DFT results

Q: What does r²SCAN-L give for ZnTlAsSe [R3m, No. 160]?
A: The DOS within ~0.2 eV of EF is 0.036 states/eV per atom.